Computed values

formula & case & theory & Bader charge of the reacting Mo atom at the transition state [e] & Bader charge of the reacting N atom at the transition state [e] & Bader charge of the reacting H atom at the transition state [e] \\
\hline
bare molybdenum(110) & reaction NH3 → NH2* + H*, in-plane cell area 1.12 nm² & r2SCAN+rVV10 & 0.09 & -1.20 & 0.05 \\